Simulation summary

When the gas-phase reaction Zr(MeCp)2Me(OMe) + NH3 → Zr(MeCp)Me(NH2)(OMe) + MeCpH is calculated with PBE0-D3(BJ), the absolute value of the TS imaginary frequency is 668 cm⁻¹, the breaking N-H bond length in the transition state is 1.527 angstrom, the breaking Zr-C bond length in the transition state is 3.943 angstrom, the TS C-H bond distance (bond being made) is 1.253 angstrom and the TS Zr-N bond distance (bond being made) is 2.180 angstrom.
When the gas-phase reaction Sr(C5Me5)2 + NH3 → Sr(C5Me5)(NH2) + C5Me5H is calculated with PBE0-D3(BJ), the absolute value of the TS imaginary frequency is 303 cm⁻¹, the breaking N-H bond length in the transition state is 1.630 angstrom, the breaking Sr-C bond length in the transition state is 2.946 angstrom, the TS C-H bond distance (bond being made) is 1.237 angstrom and the TS Sr-N bond distance (bond being made) is 2.430 angstrom.